Simulation summary

According to r2SCAN, the palladium silver selenide Pd5Ag2Se (I4mm) (fixed Pd5Ag2Te cell) has a bulk elastic modulus of 108 GPa.
According to HSE06, cubic Hf3N4 (I-43d) (+2.4% uniaxial strain along [111], other dimensions held) has a theoretical smallest valence-to-conduction band gap at the same k-point of 1.963 eV, a direction-averaged hole mass mh (harmonic mean) of 0.540 m₀, a strain energy of 6.454 meV atom⁻¹ and a tension-positive uniaxial stress of 7.384 GPa. Experiment gives unstrained Hf3N4 (cubic Th3P4 type, I-43d) a band gap of 1.8 eV (nearly direct; spectroscopy combined with theory, soft X-ray spectroscopy).
At the TASK level, Hg3ZnS3Te (Pm) shows a direction-averaged hole mass mh (harmonic mean) of 0.192 m₀ and a median energy of optical excitations of 4.524 eV.
At the WC level, scheelite lutetium niobate (I4_1/a) (under biaxial strain of +1.6% in the (001) plane) shows a theoretical band-gap energy of 3.70 eV.
According to PBEsol, GaSiP (R3m) has a direction-averaged hole mass mh (harmonic mean) of 0.257 m₀, a G_VRH of 55.31 GPa, a Hill Young's modulus EH of 136.8 GPa, a C11 of 165.9 GPa and a C12 of 52.67 GPa.
According to MACE-MPA-0 (machine-learned potential), the zirconium tantalum chromium carbide ZrTa2CrC4 (R3m) has a mean atomic volume of 10.9 A^3/atom.
At the PBEsol level, Al3BAs4 (Cm) (on the lattice of Ga3BAs4) shows a G_VRH of 47.31 GPa, a Hill Young's modulus EH of 119.0 GPa, a polycrystalline longitudinal elastic wave velocity vl of 6.032 km s⁻¹, a S-wave velocity of the polycrystalline material of 3.448 km s⁻¹ and a Debye temperature ΘD from the average sound velocity of 417.4 K.
At the rVV10 level, PdS2Br6 (P-1) shows a G_VRH of 6.16 GPa, a Hill Young's modulus EH of 16.58 GPa and a νH of 0.346.
At the rev-vdW-DF2 level, SnSSe (Pmc2_1) shows a heat of formation of -0.42 eV atom⁻¹.
According to SG4, Ti2Pd2AlSb (Ama2) (at 2.5 GPa) has a mean atomic volume of 18.0 A^3/atom.
At the PBEsol level, intermetallic Ti8W (I4/mmm) shows a density of electronic states g(E) within roughly 0.2 eV on either side of the Fermi level of 1.949 states/eV per atom.
At the HSE12s level, H4MnO2F2 (C2/m) shows a largest atomic spin magnetic moment of 4.672 Bohr magnetons and a median energy of optical excitations of 17.40 eV.
According to r2SCAN, In4NAs2Sb (R3m) (uniaxially strained by -3% along [0001]) has a density of electronic states g(E) within roughly 0.2 eV on either side of the Fermi level of 0.108 states/eV per atom, a strain energy of 7.469 meV atom⁻¹ and a tension-positive uniaxial stress of -2.848 GPa.
According to HISS, C6Al2Cl10N2S4 (P-1) (at 3 GPa) has a theoretical smallest valence-to-conduction band gap at the same k-point of 1.760 eV.
At the LDA level, C12H16CdN2S8 (C2/m) (-1.6% biaxial strain in the (010) plane) shows a conduction-band effective mass of 1.48 m₀.
At the PBEsol level, the rhodium bismuth selenide RhBiSe (P2_13) (under biaxial strain of +1% in the (111) plane) shows a strain energy of 2.327 meV atom⁻¹ and a mean biaxial stress (tension positive) of 1.857 GPa.